LAK on r2SCAN geometries run on glassy Ga2O3, Ga atom (bonded to 4 O; 2.01 Å from the defect) at an O vacancy (charge +2; the missing O was bonded to 3 Ga; nearest metals Ga at 1.9 Å, Ga at 2.0 Å, Ga at 2.1 Å, Ga at 2.7 Å and Ga at 2.9 Å) (remark: such values missed their lab check; a learned potential made the glass) finished: C_Q(⁷¹Ga) = 8.0 MHz
PBEsol ΔSCF on r2SCAN+rVV10 geometries run on amorphous InGaZnO4 surface with OH at an areal density of 6.9 nm⁻², Zn atom (bonded to 2 C, and to O of the surface) of intact adsorbed ZnMe2, 0.86 nm⁻² coverage (remark: not checked against measurements; one small patch, and a learned potential made the glass; the surface is metastable, as it has a lower form) finished: core-level Zn 2p3/2 binding-energy shift (relative to Zn bonded to 2 C in gaseous ZnMe2) = -2.27 eV
PBE0-D3(BJ)//ωB97X-D3(BJ) run on gaseous RuF(CO), name: carbonylfluororuthenium (remark: the doublet is spin-contaminated, so the true gap may differ much) finished: E_elec(S = 1/2) − E_elec(S = 3/2) = 0.39 eV
r2SCAN+rVV10 run on unsupported (112) thin film of I41/amd anatase TiO2 with a thickness of 10 metal-atom layers, clean surface (remark: not checked against measurements) finished: E_surf (mean of both faces) = 1.18 J/m², absolute difference in E_vac between the top and bottom surfaces = 0.01 eV
HSE run on wurtzite GaN (#186), arsenic at the nitrogen position (AsN), charge +1, spin 1/2, about C1 symmetry, nucleus: Ga with 4 N at 1.96 to 1.97 Å, 3.27 Å from the atom with the most spin (remark: the sign means little, as η is near 1) finished: e²qQ/h for ⁶⁹Ga = -3.77 MHz, asymmetry parameter η = 0.96
r²SCAN run on Cu substituting for Co at the coincidence interface of Si-terminated CoSi2(111) with β-Si3N4(0001), interfacial solute density of one atom per 0.49 nm², 4:1 surface cells in coincidence at 0°, Si3N4 side strained by -1.2% and -1.2% (remark: this method missed its lab check; an idealized interface, with no sites tried inside the Si3N4; the fracture surfaces are metastable) finished: Rice-Wang change in cleavage work per impurity atom (negative when embrittling), impurity left on the CoSi2 side of the cleaved interface = -0.10 eV, W_sep(segregated) − W_sep(clean) per unit area, solute on the CoSi2 fracture surface = -0.03 J/m²
HSE run on polar orthorhombic (Pca21) HfO2 with Zr on 75% of the cation sites, with the dopants filling adjacent cation planes in turn, normal to the polar phase's b axis, stress-free, Zr24Hf8O64 cell finished: a lattice parameter = 5.262 Å, unit-cell parameter b = 5.052 Å, cell parameter c = 5.077 Å
ωB97M-V/SMD//B3LYP-D4 with no outer waters run on aqueous [Ni(C5HF6O2)(H2O)4]⁺, octahedral, triplet, ligand bound by 2 carbonyl O; ligand, in any protonation state: hexafluoroacetylacetonate finished: net atomic charge of nickel from intrinsic atomic orbitals = 1.40 e, intrinsic atomic orbital charge on the hexafluoroacetylacetonate ligand = -0.77 e, average IAO charge per water ligand = 0.09 e, partial charge on the most positive H atom from intrinsic atomic orbital analysis = 0.436 e, spin population on Ni = 1.77
r2SCAN ΔSCF on r2SCAN+rVV10 geometries run on clean RuAl(110), S atom (in C4H4S; bonded to C, and to 2 Ru and Al of the surface) of reacted thiophene (rearranged), 1.00 nm⁻² coverage (remark: not checked against measurements; other products may be lower) finished: core-level S 2p3/2 binding-energy shift (relative to S bonded to 2 C in gaseous thiophene, after adding the adsorbate-free surface's work function) = -2.66 eV, initial-state part of the S 2p3/2 shift (relative to S bonded to 2 C in gaseous thiophene, after adding the adsorbate-free surface's work function) = 0.93 eV, final-state (screening) part of the S 2p3/2 shift (relative to S bonded to 2 C in gaseous thiophene, after adding the adsorbate-free surface's work function) = -3.59 eV
PBEsol ΔSCF on r2SCAN+rVV10 geometries run on bare InP(110), F atom (bonded to In of the surface) of reacted XeF2 (split into Xe (with no bond to the surface), F (on P) and F (on In)), coverage 0.68 per nm² (remark: its lab check passed, but had no case like this; other products may be lower) finished: fluorine 1s ionisation energy referred to the adsorbate-free surface's vacuum level after calibration against a single measured line = 687.53 eV
r2SCAN ΔSCF on r2SCAN+rVV10 geometries run on Mo(110)-(2×1) with 0.5 ML of O in threefold hollow sites, Cl atom (bonded to Al, and to Mo of the surface; one of 2 alike) of intact adsorbed AlCl3, 0.89 nm⁻² coverage (remark: not checked against measurements; at best metastable, as a reacted form is lower) finished: chemical shift of the chlorine 2p3/2 binding energy relative to chlorine bonded to aluminum in AlCl3 vapour, corrected by adding the work function of the adsorbate-free surface = -2.14 eV, Cl 2p3/2 initial-state shift vs. Al-bound Cl in AlCl3(g), adsorbate-free surface work function added = 0.47 eV, Cl 2p3/2 final-state shift (screening part only) vs. Al-bonded Cl in AlCl3(g), after adding the adsorbate-free surface work function = -2.61 eV
rev-vdW-DF2 run on CCHCHCC/Cu(111) (remark: this method missed its lab check) finished: ΔEf [CH4(g)/H2(g) reference] = 8.42 eV
r²SCAN run on rutile SnO2 (#136), vacancy-assisted diffusion of substitutional fluorine on oxygen sites, path: the lowest for long-range travel, charge +3 (remark: the pair may not be bound; a rival form or path lies close; not checked against measurements) finished: migration volume ΔVm = ∂Em/∂P = -0.4 Å^3, ∂Em/∂ε_biax in the (001) plane, tensile strain positive = 16 meV/%, minimum strain derivative of the migration barrier over orientations, uniaxial stress along [100] (tensile strain positive) = -49 meV/%, maximum strain derivative of the migration barrier over orientations, uniaxial stress along [100] (tensile strain positive) = 56 meV/%
optB88-vdW//rev-vdW-DF2 run on TiI on Si-precovered (8.8 nm⁻²), Si-terminated C54-TiSi2(111), cell cross-section 1.36 nm^2 (remark: the same calculation in rev-vdW-DF2 missed its lab check on clean surfaces) finished: formation energy w.r.t. Ti(s) + HI(g) + H2(g) = -2.54 eV, E_ads − E_ads(clean surface), positive if weaker = -0.05 eV
r2SCAN-D4//ωB97X-D3(BJ) run on gas-phase reaction TiCl4 + C6H5OH → Ti(OC6H5)Cl3 + HCl, second reactant: a molecular model of a phenolic hydroxyl; surface modeled: an oxidised carbon mask, or a resist (remark: not checked against measurements) finished: enthalpy of the singlet transition state relative to the separated reactants at 298 K = 22.3 kJ mol⁻¹
transition-state theory on optB88-vdW//r2SCAN+rVV10 run on bare W(110), reaction SiPh(OMe)3 → SiPh(OMe)2* + OMe* (SiPh(OMe)3 = trimethoxy(phenyl)silane), 1.13 nm² cell, gas at 10 Pa (remark: r2SCAN+rVV10 missed its lab check on sticking probabilities; crowded by its periodic images) finished: lg(k/s⁻¹) for the reaction starting from the adsorbed state, 250 °C = 7.5